* Tl2BrF3 [C2/m]: r2SCAN+rVV10 hole density of states mass 5.5 m_e, effective density of valence states at 300 K 3.2e+20 per cm³, distance to the next valence band 0.25 eV
* Mn(H2PO2)2 [R-3]: r2SCAN energy above hull 43 meV/atom, cohesive energy 4.08 eV/atom, density 1.86 g/cm³